Relaxed structures from a DFT study of Co substituting for Ni at the (111) twin boundary in MnP-type NiSi

They can include metastable forms and reference structures, such as a clean host or a free molecule. Learned potentials proposed many of the starting structures, and made any amorphous part.

A periodic cell (CoNi119Si120), relaxed in r2SCAN with the first 42 atoms held:
240
Lattice="10.3848 6.2326 0 -7.9396 6.2326 0 0 0 25.4229" pbc="T T T"
Ni 0.103 1.314 0
Ni -0.793 5.013 0
Ni 5.316 5.013 0
Ni -1.729 7.547 0
Ni 4.38 7.547 0
Ni 3.484 11.246 0
Si -4.029 7.242 1.133
Si 2.079 7.241 1.133
Si 8.188 7.241 1.133
Ni 2.18 2.553 1.3
Si -0.035 3.245 1.3
Si -2.482 4.264 1.333
Si 3.626 4.264 1.333
Ni 0.349 8.785 1.3
Ni 6.457 8.785 1.3
Si -1.867 9.478 1.3
Si 4.241 9.478 1.3
Si 1.794 10.497 1.333
Ni -4.705 5.041 1.553
Ni 1.403 5.041 1.553
Ni 7.512 5.041 1.553
Si -6.441 6.582 1.653
Si -0.333 6.581 1.653
Si 5.776 6.581 1.653
Si -6.441 6.582 23.769
Si -0.333 6.581 23.769
Si 5.776 6.581 23.769
Ni -4.705 5.041 23.87
Ni 1.403 5.041 23.87
Ni 7.512 5.041 23.87
Ni 2.18 2.553 24.123
Si -0.035 3.245 24.123
Si -2.482 4.264 24.09
Si 3.626 4.264 24.09
Ni 0.349 8.785 24.123
Ni 6.457 8.785 24.123
Si -1.867 9.478 24.123
Si 4.241 9.478 24.123
Si 1.794 10.497 24.09
Si -4.029 7.242 24.29
Si 2.079 7.241 24.29
Si 8.188 7.241 24.29
Ni -2.555 6.247 2.487
Ni 3.553 6.247 2.487
Ni 9.661 6.247 2.487
Ni -1.697 2.527 2.758
Ni -3.529 8.76 2.758
Ni 2.58 8.76 2.757
Si 2.136 2.177 3.504
Si 0.306 8.409 3.504
Si 6.413 8.409 3.504
Ni 0.424 3.696 3.675
Ni -1.407 9.928 3.673
Ni 4.7 9.928 3.675
Si -4.291 5.48 3.811
Si 1.817 5.481 3.812
Si 7.925 5.482 3.811
Si -1.827 4.498 3.889
Si 4.282 4.498 3.89
Si 2.45 10.731 3.889
Ni -6.523 6.243 4.002
Ni -0.415 6.243 4.003
Ni 5.693 6.243 4.002
Si -2.137 7.769 4.249
Si -0.306 1.535 4.251
Si 3.971 7.768 4.251
Ni -4.393 7.48 4.993
Ni 1.715 7.478 4.994
Ni 7.822 7.48 4.994
Ni -3.543 3.739 5.245
Ni 2.565 3.741 5.245
Ni 0.733 9.973 5.244
Si 0.307 3.433 5.961
Si -1.527 9.666 5.959
Si 4.584 9.667 5.962
Ni -1.401 4.963 6.176
Ni 4.705 4.964 6.177
Ni 2.876 11.197 6.175
Si -6.115 6.731 6.319
Si -0.007 6.731 6.32
Si 6.1 6.729 6.32
Si -3.658 5.73 6.395
Si 2.452 5.731 6.402
Si 8.559 5.732 6.396
Ni -0.431 1.264 6.539
Ni -2.263 7.496 6.536
Ni 3.845 7.498 6.541
Si -2.139 2.794 6.757
Si 3.969 2.794 6.758
Si 2.137 9.027 6.754
Ni 1.712 2.489 7.472
Ni -0.123 8.722 7.473
Ni 5.986 8.717 7.475
Ni -5.38 4.985 7.723
Ni 0.729 4.981 7.724
Ni 6.837 4.982 7.72
Si -1.527 4.691 8.464
Si 4.578 4.695 8.464
Si 2.75 10.927 8.464
Ni -3.25 6.216 8.71
Ni 2.854 6.216 8.725
Ni 8.968 6.219 8.712
Si -0.007 1.732 8.824
Si -1.84 7.957 8.821
Si 4.269 7.959 8.828
Si -5.479 6.983 8.911
Si 0.626 6.981 8.904
Si 6.735 6.975 8.913
Ni -2.26 2.531 9.043
Ni 3.853 2.535 9.047
Ni 2.021 8.766 9.041
Si 2.137 4.049 9.215
Si -3.969 4.051 9.21
Si 0.31 10.287 9.21
Ni 5.979 3.697 9.941
Ni -0.132 3.704 9.957
Ni 4.143 9.937 9.953
Ni -7.217 6.218 10.229
Ni -1.109 6.213 10.226
Ni 4.996 6.212 10.233
Si -3.332 5.882 11.059
Si 2.795 5.868 11.093
Si 8.875 5.88 11.06
Ni -5.062 7.429 11.171
Ni 1.048 7.416 11.159
Ni 7.142 7.418 11.175
Si 0.652 1.968 11.379
Si -1.796 2.981 11.412
Si 4.323 3.007 11.427
Ni -4.012 3.677 11.412
Ni 2.096 3.677 11.425
Si -1.178 8.197 11.376
Si 4.921 8.2 11.381
Si 2.477 9.225 11.41
Ni 0.26 9.912 11.413
Si -5.741 5.223 11.579
Si 0.365 5.222 11.579
Si 6.452 5.206 11.58
Ni -1.037 1.214 12.711
Ni -1.935 4.915 12.71
Co 4.197 4.921 12.71
Ni -2.864 7.448 12.711
Ni 3.229 7.469 12.711
Ni 2.341 11.156 12.71
Si -5.741 5.223 13.844
Si 0.365 5.222 13.844
Si 6.452 5.206 13.843
Si 0.653 1.966 14.043
Si -1.796 2.982 14.01
Si 4.322 3.007 13.995
Ni -4.013 3.676 14.01
Ni 2.096 3.676 13.998
Si -1.178 8.195 14.046
Si 4.921 8.199 14.042
Si 2.477 9.226 14.012
Ni 0.26 9.911 14.009
Ni 7.143 7.417 14.248
Si 2.796 5.867 14.329
Ni -5.061 7.428 14.252
Ni 1.049 7.416 14.264
Si -3.331 5.881 14.363
Si 8.876 5.879 14.362
Ni -7.217 6.217 15.195
Ni -1.109 6.213 15.198
Ni 4.996 6.212 15.19
Ni -0.132 3.703 15.466
Ni 5.98 3.696 15.481
Ni 4.144 9.937 15.469
Si 2.137 4.048 16.208
Si -3.969 4.051 16.213
Si 0.31 10.287 16.212
Ni -2.26 2.531 16.378
Ni 3.853 2.535 16.374
Ni 2.021 8.766 16.38
Si -5.479 6.983 16.512
Si 0.626 6.981 16.519
Si 6.735 6.975 16.51
Si -0.007 1.731 16.599
Si -1.84 7.957 16.602
Si 4.268 7.958 16.595
Ni -3.25 6.216 16.712
Ni 2.854 6.215 16.698
Ni 8.967 6.219 16.711
Si -1.527 4.69 16.958
Si 4.578 4.694 16.958
Si 2.75 10.926 16.959
Ni -5.38 4.985 17.7
Ni 0.73 4.981 17.699
Ni 6.837 4.982 17.703
Ni 5.986 8.716 17.948
Ni 1.712 2.488 17.952
Ni -0.123 8.722 17.951
Si -2.139 2.793 18.665
Si 3.97 2.793 18.664
Si 2.137 9.027 18.668
Ni -0.431 1.264 18.884
Ni -2.263 7.495 18.887
Ni 3.845 7.497 18.882
Si -3.657 5.73 19.027
Si 2.453 5.731 19.02
Si 8.56 5.732 19.027
Si -6.115 6.73 19.104
Si -0.008 6.73 19.103
Si 6.099 6.729 19.103
Ni -1.401 4.962 19.247
Ni 4.706 4.964 19.246
Ni 2.876 11.197 19.247
Si 0.307 3.433 19.463
Si -1.527 9.666 19.464
Si 4.584 9.667 19.461
Ni -3.542 3.739 20.177
Ni 2.565 3.741 20.177
Ni 0.733 9.973 20.178
Ni -4.394 7.479 20.43
Ni 1.715 7.478 20.429
Ni 7.822 7.479 20.428
Si -0.306 1.536 21.173
Si -2.137 7.769 21.174
Si 3.971 7.769 21.172
Ni -6.522 6.243 21.421
Ni -0.414 6.243 21.419
Ni 5.694 6.243 21.42
Si -1.826 4.498 21.533
Si 4.282 4.499 21.532
Si 2.451 10.731 21.533
Si -4.291 5.48 21.612
Si 1.818 5.48 21.612
Si 7.925 5.481 21.612
Ni 0.424 3.695 21.75
Ni 4.701 9.928 21.75
Ni -1.406 9.928 21.752
Si 2.136 2.177 21.919
Si 0.306 8.409 21.919
Si 6.413 8.409 21.919
Ni -1.698 2.527 22.665
Ni -3.53 8.76 22.665
Ni 2.579 8.76 22.666
Ni -2.555 6.247 22.935
Ni 3.553 6.247 22.935
Ni 9.662 6.247 22.935

A periodic cell (CoNi119Si120), relaxed in r2SCAN with the first 42 atoms held:
240
Lattice="10.3848 6.2326 0 -7.9396 6.2326 0 0 0 25.4229" pbc="T T T"
Ni 0.103 1.314 0
Ni -0.793 5.013 0
Ni 5.316 5.013 0
Ni -1.729 7.547 0
Ni 4.38 7.547 0
Ni 3.484 11.246 0
Si -4.029 7.242 1.133
Si 2.079 7.241 1.133
Si 8.188 7.241 1.133
Ni 2.18 2.553 1.3
Si -0.035 3.245 1.3
Si -2.482 4.264 1.333
Si 3.626 4.264 1.333
Ni 0.349 8.785 1.3
Ni 6.457 8.785 1.3
Si -1.867 9.478 1.3
Si 4.241 9.478 1.3
Si 1.794 10.497 1.333
Ni -4.705 5.041 1.553
Ni 1.403 5.041 1.553
Ni 7.512 5.041 1.553
Si -6.441 6.582 1.653
Si -0.333 6.581 1.653
Si 5.776 6.581 1.653
Si -6.441 6.582 23.769
Si -0.333 6.581 23.769
Si 5.776 6.581 23.769
Ni -4.705 5.041 23.87
Ni 1.403 5.041 23.87
Ni 7.512 5.041 23.87
Ni 2.18 2.553 24.123
Si -0.035 3.245 24.123
Si -2.482 4.264 24.09
Si 3.626 4.264 24.09
Ni 0.349 8.785 24.123
Ni 6.457 8.785 24.123
Si -1.867 9.478 24.123
Si 4.241 9.478 24.123
Si 1.794 10.497 24.09
Si -4.029 7.242 24.29
Si 2.079 7.241 24.29
Si 8.188 7.241 24.29
Ni -2.555 6.247 2.488
Ni 3.554 6.247 2.485
Ni 9.661 6.247 2.487
Ni -1.697 2.527 2.757
Ni -3.528 8.759 2.758
Ni 2.579 8.759 2.757
Si 2.137 2.176 3.504
Si 0.305 8.409 3.504
Si 6.414 8.408 3.503
Ni 0.425 3.695 3.673
Ni -1.408 9.927 3.676
Ni 4.702 9.928 3.672
Si -4.291 5.481 3.811
Si 1.818 5.48 3.81
Si 7.926 5.479 3.81
Si -1.826 4.498 3.89
Si 4.282 4.498 3.888
Si 2.451 10.73 3.889
Ni -6.522 6.242 4.002
Ni -0.414 6.242 4.002
Ni 5.694 6.242 4.002
Si -0.305 1.536 4.248
Si 3.971 7.768 4.248
Si -2.137 7.767 4.252
Ni -4.393 7.479 4.995
Ni 1.716 7.479 4.991
Ni 7.825 7.478 4.991
Ni -3.542 3.74 5.243
Ni 2.567 3.739 5.243
Ni 0.733 9.971 5.244
Si 0.308 3.434 5.961
Si -1.524 9.661 5.962
Si 4.583 9.664 5.957
Ni -1.4 4.963 6.177
Ni 4.71 4.961 6.172
Ni 2.876 11.194 6.175
Si -6.116 6.727 6.318
Si -0.005 6.727 6.32
Si 6.103 6.728 6.317
Si -3.656 5.73 6.397
Si 2.453 5.73 6.393
Si 8.56 5.729 6.394
Ni -0.431 1.262 6.535
Ni -2.261 7.494 6.54
Ni 3.847 7.496 6.535
Si -2.137 2.794 6.754
Si 3.969 2.792 6.759
Si 2.137 9.024 6.754
Ni 1.712 2.485 7.468
Ni -0.122 8.715 7.476
Ni 5.989 8.718 7.466
Ni -5.379 4.978 7.72
Ni 0.736 4.979 7.723
Ni 6.838 4.979 7.719
Si -1.521 4.692 8.468
Si 4.583 4.69 8.46
Si 2.752 10.926 8.465
Ni -3.248 6.212 8.714
Ni 2.862 6.217 8.706
Ni 8.968 6.215 8.708
Si -0.005 1.724 8.819
Si -1.839 7.953 8.829
Si 4.272 7.96 8.819
Si -5.483 6.975 8.906
Si 0.631 6.973 8.915
Si 6.737 6.978 8.902
Ni -2.251 2.528 9.042
Ni 3.847 2.532 9.045
Ni 2.021 8.763 9.039
Si -3.967 4.046 9.207
Si 2.139 4.048 9.223
Si 0.31 10.282 9.208
Ni -0.131 3.695 9.951
Ni 5.975 3.697 9.951
Ni 4.143 9.929 9.952
Ni -7.223 6.217 10.235
Ni -1.099 6.207 10.243
Ni 4.997 6.211 10.22
Si -3.325 5.869 11.059
Si 2.77 5.862 11.06
Si 8.88 5.877 11.056
Ni -5.058 7.402 11.157
Ni 1.039 7.42 11.173
Ni 7.147 7.417 11.162
Si 0.678 1.984 11.38
Si -1.794 2.979 11.408
Si 4.299 2.986 11.409
Ni -4.01 3.665 11.409
Co 2.114 3.676 11.387
Si -1.185 8.201 11.376
Si 4.924 8.192 11.374
Si 2.481 9.214 11.409
Ni 0.266 9.908 11.412
Si -5.737 5.213 11.574
Si 0.4 5.198 11.579
Si 6.47 5.215 11.574
Ni -1.026 1.214 12.703
Ni -1.924 4.912 12.709
Ni 4.167 4.914 12.718
Ni -2.869 7.449 12.71
Ni 3.236 7.446 12.707
Ni 2.346 11.148 12.706
Si -5.741 5.217 13.841
Si 0.363 5.216 13.848
Si 6.473 5.218 13.839
Si 0.656 1.971 14.04
Si -1.79 2.978 14.007
Si 4.313 2.984 14.012
Ni -4.007 3.675 14.008
Ni 2.101 3.677 14.028
Si -1.18 8.198 14.043
Si 4.926 8.198 14.039
Si 2.482 9.216 14.009
Ni 0.266 9.909 14.008
Ni -5.066 7.419 14.259
Ni 1.04 7.42 14.259
Ni 7.149 7.419 14.256
Si -3.329 5.878 14.361
Si 2.773 5.881 14.367
Si 8.887 5.88 14.359
Ni -7.216 6.217 15.192
Ni -1.11 6.216 15.197
Ni 4.997 6.213 15.191
Ni -0.135 3.7 15.472
Ni 5.976 3.702 15.469
Ni 4.143 9.934 15.467
Si -3.969 4.052 16.211
Si 2.138 4.056 16.223
Si 0.31 10.286 16.212
Ni -2.258 2.533 16.377
Ni 3.848 2.537 16.378
Ni 2.02 8.766 16.381
Si -5.482 6.982 16.517
Si 0.626 6.981 16.518
Si 6.735 6.979 16.514
Si -0.006 1.729 16.6
Si -1.842 7.964 16.6
Si 4.27 7.962 16.597
Ni -3.252 6.219 16.71
Ni 2.858 6.221 16.715
Ni 8.967 6.219 16.709
Si -1.528 4.693 16.959
Si 4.582 4.695 16.96
Si 2.75 10.927 16.957
Ni -5.379 4.983 17.701
Ni 0.727 4.985 17.706
Ni 6.838 4.983 17.701
Ni 5.988 8.72 17.95
Ni 1.71 2.488 17.956
Ni -0.122 8.722 17.951
Si -2.139 2.794 18.666
Si 3.969 2.795 18.667
Si 2.138 9.027 18.668
Ni -0.432 1.264 18.885
Ni -2.263 7.498 18.885
Ni 3.845 7.498 18.884
Si -3.657 5.731 19.026
Si 2.452 5.732 19.029
Si 8.561 5.731 19.025
Si -6.116 6.729 19.106
Si -0.009 6.732 19.106
Si 6.101 6.73 19.105
Ni -1.402 4.964 19.247
Ni 4.708 4.965 19.248
Ni 2.876 11.196 19.247
Si 0.305 3.434 19.465
Si -1.525 9.667 19.463
Si 4.584 9.666 19.463
Ni -3.543 3.74 20.178
Ni 2.566 3.741 20.18
Ni 0.734 9.973 20.179
Ni -4.393 7.479 20.43
Ni 1.715 7.48 20.431
Ni 7.824 7.479 20.43
Si -0.305 1.536 21.174
Si -2.137 7.769 21.173
Si 3.971 7.769 21.173
Ni -6.522 6.243 21.421
Ni -0.414 6.243 21.421
Ni 5.695 6.243 21.42
Si -1.826 4.498 21.533
Si 4.283 4.499 21.534
Si 2.451 10.731 21.533
Si -4.291 5.481 21.612
Si 1.817 5.481 21.613
Si 7.926 5.48 21.613
Ni 0.424 3.695 21.752
Ni -1.407 9.928 21.751
Ni 4.702 9.928 21.751
Si 2.136 2.176 21.919
Si 0.305 8.41 21.92
Si 6.414 8.409 21.919
Ni -1.698 2.527 22.666
Ni -3.529 8.76 22.665
Ni 2.579 8.76 22.666
Ni -2.555 6.247 22.935
Ni 3.554 6.247 22.936
Ni 9.661 6.247 22.935

A periodic cell (CoNi119Si120, net moment 0.1 μB), relaxed in r2SCAN with the first 42 atoms held:
240
Lattice="10.3848 6.2326 0 -7.9396 6.2326 0 0 0 25.4229" pbc="T T T"
Ni 0.103 1.314 0
Ni -0.793 5.013 0
Ni 5.316 5.013 0
Ni -1.729 7.547 0
Ni 4.38 7.547 0
Ni 3.484 11.246 0
Si -4.029 7.242 1.133
Si 2.079 7.241 1.133
Si 8.188 7.241 1.133
Ni 2.18 2.553 1.3
Si -0.035 3.245 1.3
Si -2.482 4.264 1.333
Si 3.626 4.264 1.333
Ni 0.349 8.785 1.3
Ni 6.457 8.785 1.3
Si -1.867 9.478 1.3
Si 4.241 9.478 1.3
Si 1.794 10.497 1.333
Ni -4.705 5.041 1.553
Ni 1.403 5.041 1.553
Ni 7.512 5.041 1.553
Si -6.441 6.582 1.653
Si -0.333 6.581 1.653
Si 5.776 6.581 1.653
Si -6.441 6.582 23.769
Si -0.333 6.581 23.769
Si 5.776 6.581 23.769
Ni -4.705 5.041 23.87
Ni 1.403 5.041 23.87
Ni 7.512 5.041 23.87
Ni 2.18 2.553 24.123
Si -0.035 3.245 24.123
Si -2.482 4.264 24.09
Si 3.626 4.264 24.09
Ni 0.349 8.785 24.123
Ni 6.457 8.785 24.123
Si -1.867 9.478 24.123
Si 4.241 9.478 24.123
Si 1.794 10.497 24.09
Si -4.029 7.242 24.29
Si 2.079 7.241 24.29
Si 8.188 7.241 24.29
Ni -2.555 6.247 2.486
Ni 3.553 6.248 2.487
Ni 9.662 6.247 2.487
Ni -1.697 2.528 2.757
Ni -3.529 8.76 2.757
Ni 2.58 8.76 2.757
Si 2.136 2.177 3.505
Si 0.305 8.41 3.504
Si 6.412 8.41 3.503
Ni 0.424 3.697 3.675
Ni -1.408 9.93 3.674
Ni 4.7 9.93 3.677
Si -4.291 5.482 3.811
Si 1.817 5.481 3.811
Si 7.925 5.481 3.81
Si -1.826 4.499 3.89
Si 4.281 4.499 3.889
Si 2.45 10.732 3.89
Ni -6.523 6.244 4.003
Ni -0.416 6.244 4.003
Ni 5.693 6.244 4.002
Si -0.305 1.537 4.25
Si -2.138 7.769 4.248
Si 3.972 7.771 4.251
Ni -4.395 7.48 4.996
Ni 1.716 7.48 4.992
Ni 7.823 7.479 4.99
Ni -3.542 3.74 5.242
Ni 2.565 3.741 5.245
Ni 0.733 9.973 5.243
Si 0.307 3.433 5.963
Si -1.526 9.665 5.96
Si 4.585 9.672 5.965
Ni -1.403 4.964 6.178
Ni 4.707 4.963 6.176
Ni 2.877 11.199 6.176
Si -6.113 6.731 6.329
Si -0.006 6.729 6.319
Si 6.1 6.732 6.318
Si -3.661 5.73 6.395
Si 2.453 5.732 6.396
Si 8.559 5.732 6.396
Ni -0.43 1.263 6.537
Ni -2.261 7.496 6.533
Ni 3.845 7.499 6.538
Si -2.139 2.793 6.753
Si 3.969 2.792 6.755
Si 2.138 9.03 6.754
Ni 1.71 2.486 7.477
Ni -0.121 8.72 7.468
Ni 5.987 8.722 7.473
Ni -5.382 4.992 7.734
Ni 0.731 4.982 7.722
Ni 6.834 4.983 7.721
Si -1.522 4.689 8.466
Si 4.579 4.694 8.464
Si 2.748 10.925 8.464
Ni -3.24 6.214 8.698
Ni 2.857 6.221 8.709
Ni 8.967 6.218 8.711
Si -0.009 1.73 8.822
Si -1.837 7.967 8.822
Si 4.269 7.965 8.825
Si 0.624 6.98 8.907
Si 6.734 6.98 8.906
Ni -2.257 2.531 9.039
Ni 3.855 2.533 9.037
Si -5.468 6.985 8.957
Ni 2.018 8.766 9.039
Si -3.966 4.052 9.21
Si 2.142 4.05 9.214
Si 0.302 10.282 9.208
Ni -0.133 3.699 9.956
Ni 5.965 3.704 9.962
Ni 4.143 9.938 9.958
Ni -7.234 6.21 10.224
Ni -1.119 6.22 10.229
Ni 4.994 6.215 10.229
Si -3.355 5.897 11.048
Si 2.767 5.889 11.054
Si 8.88 5.881 11.058
Co -5.084 7.42 11.182
Ni 1.036 7.43 11.162
Ni 7.147 7.423 11.163
Si 0.675 1.956 11.386
Si -1.79 2.98 11.407
Si 4.282 2.964 11.403
Ni -4.009 3.679 11.412
Ni 2.081 3.7 11.418
Si -1.183 8.205 11.38
Si 4.928 8.202 11.377
Si 2.48 9.221 11.408
Ni 0.264 9.913 11.411
Si -5.731 5.244 11.57
Si 0.354 5.229 11.578
Si 6.474 5.223 11.577
Ni -1.036 1.216 12.709
Ni -1.945 4.915 12.696
Ni 4.169 4.914 12.695
Ni -2.868 7.45 12.71
Ni 3.238 7.451 12.709
Ni 2.338 11.146 12.714
Si -5.75 5.213 13.836
Si 0.364 5.216 13.842
Si 6.469 5.218 13.841
Si 0.65 1.961 14.043
Si -1.798 2.987 14.005
Si 4.311 2.986 14.003
Ni -4.015 3.678 14.008
Ni 2.096 3.675 14.01
Si -1.18 8.196 14.039
Si 4.926 8.197 14.043
Si 2.479 9.214 14.012
Ni 0.264 9.909 14.009
Ni -5.07 7.42 14.231
Ni 1.04 7.418 14.257
Ni 7.147 7.421 14.256
Si -3.336 5.878 14.36
Si 2.778 5.878 14.359
Si 8.882 5.88 14.363
Ni -7.219 6.21 15.194
Ni -1.111 6.213 15.195
Ni 4.999 6.214 15.197
Ni -0.135 3.699 15.466
Ni 5.974 3.699 15.464
Ni 4.143 9.932 15.471
Si -3.968 4.052 16.211
Si 2.139 4.051 16.212
Si 0.307 10.283 16.213
Ni -2.257 2.532 16.378
Ni 3.85 2.53 16.373
Ni 2.019 8.764 16.38
Si -5.48 6.979 16.506
Si 0.627 6.979 16.516
Si 6.736 6.98 16.517
Si -0.006 1.727 16.598
Si -1.839 7.962 16.598
Si 4.269 7.96 16.6
Ni -3.249 6.216 16.711
Ni 2.858 6.216 16.71
Ni 8.966 6.217 16.711
Si -1.527 4.691 16.958
Si 4.582 4.69 16.956
Si 2.749 10.924 16.959
Ni -5.38 4.983 17.698
Ni 0.729 4.982 17.7
Ni 6.837 4.982 17.701
Ni 1.711 2.486 17.95
Ni -0.121 8.719 17.952
Ni 5.987 8.721 17.95
Si -2.139 2.792 18.667
Si 3.969 2.792 18.663
Si 2.138 9.025 18.668
Ni -0.431 1.263 18.884
Ni -2.263 7.495 18.884
Ni 3.845 7.495 18.885
Si -3.657 5.729 19.026
Si 2.452 5.73 19.026
Si 8.56 5.73 19.026
Si -6.115 6.729 19.103
Si -0.008 6.729 19.105
Si 6.1 6.73 19.104
Ni -1.401 4.963 19.246
Ni 4.707 4.962 19.245
Ni 2.876 11.196 19.247
Si 0.307 3.432 19.462
Si -1.525 9.665 19.462
Si 4.584 9.666 19.462
Ni -3.542 3.739 20.179
Ni 2.566 3.739 20.177
Ni 0.734 9.972 20.179
Ni -4.393 7.478 20.428
Ni 1.715 7.477 20.43
Ni 7.824 7.478 20.431
Si -0.305 1.535 21.172
Si -2.137 7.768 21.173
Si 3.971 7.768 21.173
Ni -6.521 6.242 21.42
Ni -0.413 6.242 21.42
Ni 5.694 6.242 21.419
Si -1.825 4.498 21.533
Si 4.283 4.498 21.532
Si 2.451 10.731 21.533
Si -4.29 5.48 21.612
Si 1.818 5.479 21.612
Si 7.926 5.479 21.613
Ni 0.425 3.695 21.75
Ni -1.407 9.927 21.75
Ni 4.701 9.927 21.75
Si 2.137 2.176 21.919
Si 0.305 8.409 21.919
Si 6.413 8.408 21.919
Ni -1.697 2.527 22.665
Ni -3.529 8.76 22.665
Ni 2.579 8.759 22.665
Ni -2.555 6.247 22.935
Ni 3.553 6.246 22.935
Ni 9.661 6.247 22.934
